Ge3STe2 [Cm], (010) surface, 6.1 Å film | SevenNet-0 (machine-learned potential) | surface energy: 0.23 J m-2
Ge2STe (010) surface [Cm, monoclinic], film 8.1 angstroms in thickness | PBEsol (remark: doubtful: it includes the strain energy of another functional's geometry) | surface energy: 0.34 J m-2
Al2AsSb [R3m], (11-20) surface, 8.4 Å film | PET-OMat-S (machine-learned potential) | surface energy: 0.55 J m-2
AlInNSb (11-20) surface [P3m1, trigonal], film 3.9 angstroms in thickness | PBEsol | surface energy: 0.25 J m-2
VNbO5 (010) surface [Cm, monoclinic], film 9.2 angstroms in thickness | PET-OMat-S (machine-learned potential) | surface energy: 0.58 J m-2
orthorhombic platinum monogermanide (100) surface, film 8.7 angstroms in thickness | MACE-MPA-0 (machine-learned potential) | surface energy: 1.23 J m-2
CdPbTe2 (11-20) surface [R-3m, rhombohedral], film 8.8 angstroms in thickness | PBEsol | surface energy: 0.29 J m-2
AlGa2In2P5 (010) surface [Cm, monoclinic], film 4.0 angstroms in thickness | r2SCAN | surface energy: 0.65 J m-2